DFT results

Cs6Ge2O7 [#14] by r²SCAN → formation energy -1.83 eV per atom
Ca2CuGe [Amm2] by r²SCAN → formation energy -0.43 eV per atom
BaTa2O6 [#225] by HSE06 → formation energy -3.04 eV per atom
Ta4Mo3Ir [#47] by r²SCAN → formation energy -0.36 eV per atom
CuVO4 [#74] by r2SCAN+U+rVV10 → formation energy -1.50 eV per atom
Ba2Ti3Nb4O18 [#14] by r2SCAN+U → formation energy -3.25 eV per atom
Ti6O [#163], without spin polarization by r²SCAN → formation energy -0.89 eV per atom
CrMo31O48 [#146] by r2SCAN+U → formation energy -1.94 eV per atom
BaCuAgBiSb [#129] by r2SCAN+rVV10 → formation energy -0.51 eV per atom
Cs2CaCl4 [#139] by r²SCAN → formation energy -2.52 eV per atom
AgZn4 [#71] by r²SCAN → formation energy 0.00 eV per atom
ZnIn2SnO6 [#146] by HSE06 → formation energy -1.58 eV per atom
Mg3Ga2Se6 [#146] by r2SCAN+rVV10 → formation energy -1.07 eV per atom
DyMn2O6 [#162] by r²SCAN → formation energy -2.42 eV per atom
FePO4 [#63] by HSE06 → formation energy -2.11 eV per atom; vs expt.: FePO4 (phase not stated): formation enthalpy -1297.5 kJ/mol (298 K)
BaGa2I6 [#146] by r2SCAN+rVV10 → formation energy -1.03 eV per atom